DFT results

| Compound | Space group | Case | Method | Remark | Result |
|---|---|---|---|---|---|
| Al3O3N | R-3m | N_O | r2SCAN with HSE06 band edges | - | double donor level (+2/+1) above E_v 0.41 eV; double donor level (+2/+1) below E_c 5.44 eV; donor level (+1/0) above E_v 0.86 eV; donor level (+1/0) below E_c 4.99 eV; acceptor level (0/−1) above E_v 1.77 eV; acceptor level (0/−1) below E_c 4.09 eV |
| BaAl4S7 | Pmn2_1 | Al_i | DD-RSH-CAM | further charges may be stable | triple donor level (+3/+2) above E_v 1.54 eV; triple donor level (+3/+2) below E_c 3.38 eV; double donor level (+2/+1) above E_v 2.44 eV; double donor level (+2/+1) below E_c 2.49 eV |
| zinc-blende SiGe | - | F_i–O_i center, ordered alloy | HSE06 | - | transition level (+1/−1) above E_v 0.43 eV; transition level (+1/−1) below E_c 0.67 eV |
| 1T-titanium disulphide | - | Cl_S | r2SCAN+rVV10 with HSE06 band edges | - | donor level (+1/0) above E_v 0.62 eV; donor level (+1/0) below E_c 0.00 eV |
| alpha-silver aluminium oxide | - | Si_Al | r2SCAN with HSE06 band edges | - | donor level (+1/0) above E_v 2.73 eV; donor level (+1/0) below E_c 0.07 eV |
| yttrium orthoscandate (YScO3) | Ibca | N_O, at (0.12, 0.11, 0.16), Wyckoff 16f | HSE06 | - | triple donor level (+3/+2) above E_v 1.22 eV; triple donor level (+3/+2) below E_c 4.41 eV; acceptor level (0/−1) above E_v 2.43 eV; acceptor level (0/−1) below E_c 3.21 eV |
| barium hydride nitride (Ba2NH) | R-3m | La_Ba | HSE06 | further charges may be stable | donor level (+1/0) above E_v 1.98 eV; donor level (+1/0) below E_c 0.00 eV |
| hexagonal Y2O2S | P-3m1 | interstitial O | r2SCAN with HSE06 band edges | - | double donor level (+2/+1) above E_v 0.04 eV; double donor level (+2/+1) below E_c 4.09 eV; donor level (+1/0) above E_v 0.27 eV; donor level (+1/0) below E_c 3.87 eV; transition level (0/−2) above E_v 1.63 eV; transition level (0/−2) below E_c 2.51 eV |
| monoclinic zirconium(IV) oxide | - | Cl_O–Ge_Zr center | PBE0 | - | transition level (+1/−1) above E_v 4.21 eV |
| CaAl2O4 | P21/m | F on O's site, site 2e at 0.04 0.25 0.7 | HSE06 | - | transition level (+1/−1) above E_v 5.60 eV; transition level (+1/−1) below E_c 1.28 eV |
| CsNiCl3-type cesium cadmium tribromide | - | Cd_Cs | r2SCAN+rVV10 with HSE06 band edges | - | donor level (+1/0) above E_v 2.33 eV; donor level (+1/0) below E_c 1.79 eV; acceptor level (0/−1) above E_v 2.55 eV; acceptor level (0/−1) below E_c 1.57 eV |
| aluminium nitride (AlN) | P4_2/mnm | V_N | DD-RSH-CAM | - | acceptor level (0/−1) above E_v 5.42 eV; acceptor level (0/−1) below E_c 0.71 eV; double acceptor level (−1/−2) above E_v 5.96 eV; double acceptor level (−1/−2) below E_c 0.17 eV |
| Tm3B5O12 | Pmna | Tm_i | HSE06 | 4f levels left out | triple donor level (+3/+2) above E_v 4.76 eV; triple donor level (+3/+2) below E_c 2.41 eV; double donor level (+2/+1) above E_v 5.55 eV; double donor level (+2/+1) below E_c 1.62 eV; donor level (+1/0) above E_v 5.87 eV; donor level (+1/0) below E_c 1.30 eV |
| delafossite silver indium oxide | R-3m | Cl_O | r2SCAN with HSE06 band edges | - | donor level (+1/0) above E_v 1.56 eV; donor level (+1/0) below E_c 0.06 eV |
| FeSbS | P2_1/c | F_S | r2SCAN with HSE06 band edges | further charges may be stable | donor level (+1/0) above E_v 0.43 eV; donor level (+1/0) below E_c 0.89 eV; acceptor level (0/−1) above E_v 1.09 eV; acceptor level (0/−1) below E_c 0.22 eV |
| BaNdGaO4 | P2_12_12_1 | Nd_Ba | HSE06 | 4f levels left out | transition level (+1/−1) above E_v 4.44 eV; transition level (+1/−1) below E_c 1.04 eV |
| titanite-type CaAlSiO4F | - | N_O, at (0.1, 0.21, 0.61), Wyckoff 8f | r2SCAN with HSE06 band edges | - | acceptor level (0/−1) above E_v 2.94 eV; acceptor level (0/−1) below E_c 4.33 eV |
| ZnGa2GeN4 | I-42m | Li_Zn | HSE06 | further charges may be stable | acceptor level (0/−1) above E_v 0.37 eV; acceptor level (0/−1) below E_c 2.62 eV |
| CdZn4Te4S | Imm2 | F_Te, Wyckoff position 4d (0, 0.3, 0.3) | r2SCAN+rVV10 with HSE06 band edges | - | transition level (+1/−1) above E_v 1.29 eV; transition level (+1/−1) below E_c 0.73 eV |
| Sr2CaP2 | Ibam | Eu on Ca's site | HSE06 | - | donor level (+1/0) above E_v 0.13 eV; donor level (+1/0) below E_c 1.83 eV |
| Na2PtH6 | Fm-3m | Pt_i | HSE06 | - | triple donor level (+3/+2) above E_v 0.74 eV; triple donor level (+3/+2) below E_c 3.86 eV; double donor level (+2/+1) above E_v 2.01 eV; double donor level (+2/+1) below E_c 2.59 eV; donor level (+1/0) above E_v 2.73 eV; donor level (+1/0) below E_c 1.87 eV |
| scandium oxysulphide (Sc2O2S) | P6_3/mmc | Ni_Sc | HSE06 | - | double acceptor level (−1/−2) above E_v 2.84 eV; double acceptor level (−1/−2) below E_c 0.34 eV |
| La2MgZnTe5 | Cmc21 | La on Zn's site | r2SCAN+rVV10 with HSE06 band edges | further charges may be stable | donor level (+1/0) above E_v 1.34 eV; donor level (+1/0) below E_c 0.04 eV |
| beta-TaON | P21/c | interstitial Ta | r2SCAN with HSE06 band edges | further charges may be stable | double donor level (+2/+1) above E_v 2.23 eV; double donor level (+2/+1) below E_c 0.90 eV |
| BiO(IO3) | Pca21 | interstitial H | HSE06 | - | transition level (+1/−1) above E_v 2.45 eV; transition level (+1/−1) below E_c 1.09 eV |
| inverse spinel magnesium gallium oxide | Imma | V_O, 8i Wyckoff site with reduced coordinates (0.24, 0.25, 0.0) | r2SCAN with HSE06 band edges | further charges may be stable | double donor level (+2/+1) above E_v 2.89 eV; double donor level (+2/+1) below E_c 1.66 eV; donor level (+1/0) above E_v 2.97 eV; donor level (+1/0) below E_c 1.58 eV |
| YBiO4 | P2/c | N on O's site, site 4g at 0.25 0.45 0.98 | HSE06 | further charges may be stable | triple donor level (+3/+2) above E_v 1.35 eV; triple donor level (+3/+2) below E_c 0.81 eV; double donor level (+2/+1) above E_v 1.36 eV; double donor level (+2/+1) below E_c 0.80 eV; donor level (+1/0) above E_v 1.86 eV; donor level (+1/0) below E_c 0.30 eV |
| SrCaF4 | R-3m | V_F, direct coordinates 0 0 0.13, Wyckoff symbol 6c | r2SCAN with HSE06 band edges | - | donor level (+1/0) above E_v 7.52 eV; donor level (+1/0) below E_c 1.52 eV; acceptor level (0/−1) above E_v 8.48 eV; acceptor level (0/−1) below E_c 0.56 eV |
| ZnTaO3F | P-1 | S_F | HSE06 | further charges may be stable | transition level (+3/+1) above E_v 2.63 eV; transition level (+3/+1) below E_c 3.35 eV; donor level (+1/0) above E_v 2.70 eV; donor level (+1/0) below E_c 3.27 eV; acceptor level (0/−1) above E_v 2.71 eV; acceptor level (0/−1) below E_c 3.26 eV |
| magnesium metasilicate perovskite | - | Li_Mg | r2SCAN with HSE06 band edges | further charges may be stable | acceptor level (0/−1) above E_v 1.47 eV; acceptor level (0/−1) below E_c 6.46 eV |
| BaMg2Sb2 | P-3m1 | V_Ba | r2SCAN+rVV10 with HSE06 band edges | - | acceptor level (0/−1) above E_v 0.03 eV; acceptor level (0/−1) below E_c 1.33 eV; double acceptor level (−1/−2) above E_v 0.12 eV; double acceptor level (−1/−2) below E_c 1.24 eV |
| Ag2Ga2TeS3 | C2 | Ga_Ag | HSE06 | further charges may be stable | transition level (+2/0) above E_v 1.06 eV; transition level (+2/0) below E_c 0.85 eV |